DFT results

[r2SCAN] Sr2CePuN4 in P2/m: n-type DOS effective mass = 5.5 m_0, CB effective density of states at 300 K = 3.2e+20 per cm³, energy distance to the next-lowest conduction band with the same spin orientation = 0.01 eV, effective mass (holes) = 1.5 m_0, hole density-of-states effective mass = 1.8 m_0, effective DOS N_v (T = 300 K) = 6.3e+19 per cm³